Calculated properties

Formula  Space group  System  Method  Remark  Theoretical largest eigenvalue gap in the neighborhood of the Fermi level [eV]  Theoretical HOMO-LUMO gap [eV]
Ga4Se3S  Pmc21  -  r²SCAN+rVV10  -  1.511  1.511
Ba3SiO5  I4/mcm  Ge(O) (next to 6 Ba), 1 in 20  HSE12  doubtful: the run may have ended in a false, metastable or unconverged electronic or spin state  1.544  0.000